DFT results

NaNbO3 (Fd-3m), compare: structure by LDA against the same structure relaxed again => relative energy ΔE_LDA with respect to the trial's reported lower-energy structure 129 meV/atom
wurtzite BN, compare: structure by LDA against the same structure relaxed again => relative energy ΔE_LDA with respect to the trial's reported lower-energy structure -44 meV/atom